Calculated properties

| Crystal | Symmetry | Functional | Result |
|---|---|---|---|
| tetragonal Li2PdH4 | No. 139 | DFT-PBEsol | direction-averaged hole mass mh (harmonic mean) 1.100 m0; polycrystalline shear modulus in the Voigt-Reuss-Hill approximation 13.71 GPa; modulus of elasticity (Hill average) 36.12 GPa; elastic stiffness c11 92.34 GPa; elastic stiffness c12 5.88 GPa |
| rhombohedral Li2TaSbO6 | No. 148 | HSE06@PBE | calculated minimum direct band gap 5.321 eV |
| rhombohedral ZnNiO2 | No. 166 | DFT-PBEsol | largest local magnetic moment (spin contribution) 1.514 μ_B |
| PtCu2Al3 | Fmm2 | DFT-PBEsol | cell volume per atom 14 Å³/atom |